Simulation summary

Compound & Symmetry & System & Functional & Remark & Result \\
\hline
AuTlBr$_4$ & C2/c, No. 15 & - & HSE06 & - & theoretical energy band gap 2.10 eV \\
SnHgCu$_2$S$_4$ & I$\bar{4}$2m, No. 121 & (001) facet & r2SCAN & - & surface energy σ 0.33 J/m2 \\
LiEuH3 & Pm-3m & - & r2SCAN & - & shear modulus of elasticity 53 GPa; modulus of elasticity in tension 116 GPa \\
Ga$_2$Co$_3$Mn$_3$ & Pmmm, No. 47 & (001) facet & RPBE & - & ΔE_N (RPBE) -1.21 eV \\
ThGe2 & Cmmm & - & PBEsol & - & formation energy from the elements -0.66 eV atom⁻¹ \\
Ba2BN2Br & R-3m & - & r2SCAN+rVV10 & - & V/N 25.1 Å³ per atom \\
In$_2$CsBr$_3$ & Pmc2$_1$, No. 26 & - & r2SCAN+rVV10 & - & density 4.61 g/cc; energy above the convex hull of competing phases 46 meV per atom; cohesive energy of the solid 2.90 eV atom⁻¹ \\
Cd$_5$Dy$_3$ & Cmmm, No. 65 & - & r2SCAN & - & formation energy from the elements -0.34 eV atom⁻¹ \\
La2Te2S & Cmc21 & - & HSE06 & - & theoretical lowest direct bandgap 1.85 eV; bandgap calculated with spin–orbit coupling (SOC) 1.65 eV \\
orthorhombic chromium orthovanadate & Cmcm, No. 63 & start: r²SCAN & spin-polarised G0W0@r2SCAN (with PBEsol+U's spin-orbit coupling added) & - & fundamental gap from one-shot GW on top of r2SCAN with SOC included 3.10 eV; conduction band edge spin splitting (r2SCAN+G0W0 with SOC) 0.00 eV; energy of the lowest unoccupied d level above the conduction band minimum (G0W0 on r2SCAN, with SOC) 0.00 eV \\
La4O4S3 & Amm2 & - & r2SCAN+rVV10 & - & theoretical lowest direct bandgap 2.65 eV \\
BeLa$_3$Si$_3$ & Imm2, No. 44 & - & r2SCAN & the magnetic order is undecided & magnetic moment per atom 0.00 μB/atom \\
Ti$_2$LiS$_4$ & C2/m, No. 12 & (20$\bar{1}$) facet & r2SCAN & - & surface energy σ 0.41 J/m2 \\
CdSr$_2$As$_2$ & Cmc2$_1$, No. 36 & - & HSE06+D3 & - & magnetic moment per atom 0.00 μB/atom \\
Ga$_2$Th & P6/mmm, No. 191 & - & r2SCAN+rVV10 & - & elongation of the equilibrium crystal habit 1; flatness of the Wulff construction 1.03; area-weighted mean surface energy from the Wulff construction 1.455 J/m2; E$_f$ of a 5 nm nanoparticle -0.484 eV atom⁻¹; Wulff shape sphericity Ψ 0.92 \\
AlMn$_3$ & I4/mmm, No. 139 & neutral missing manganese atom (v$_{\mathrm{Mn}}$), Mn-rich conditions & r2SCAN & - & formation energy E$_f$ 1.79 eV \\